With r²SCAN, we obtain for an added oxygen atom in amorphous Ta39Al14N47 (in one cell, at the most stable site, with nearby atoms Al 1.82, Ta 2.08, Ta 2.15, Ta 2.17 Å away) (remark: a most stable site has a host atom moved to another place, and a lower one may have been missed; a learned potential made the glass) an ω_min of the three O vibrational modes in the frozen-host approximation of 408 cm-1, a middle of the three O normal-mode frequencies in a rigid host of 554 cm-1 and a ν_max of the three O modes (host fixed) of 682 cm-1.